TM run on Pt₃O₈ (R3̄), biaxial ε∥ = +1%, (0001) plane finished: average volume per atom = 10.7 Å³/atom
PBEsol run on V₃PbC (Cmcm), at a pressure of 4 GPa finished: mean density of states in a window of roughly ±0.2 eV centred on EF = 0.720 states/eV per atom
LDA run on CrFeIr₂ (Pmmm) (remark: without LO-TO splitting) finished: highest-frequency Γ mode without LO–TO splitting = 282 cm⁻¹
PET-OMAD-S+D3(BJ) (machine-learned potential) run on AuCl3 (P21/c), +1.5% shear strain between [001] and [010] finished: strain energy = 0.200 meV per atom, shear stress τ = 0.190 GPa